{"formula": "orthorhombic Bi4O4I3Cl", "sg": "Amm2", "xc": "r2SCAN+rVV10", "electron effective mass [electron masses]": 0.36}
{"formula": "rhombohedral Cu3NbTeSe3", "sg": "R3m", "xc": "DFT (r2SCAN)", "electron effective mass [electron masses]": 1.10}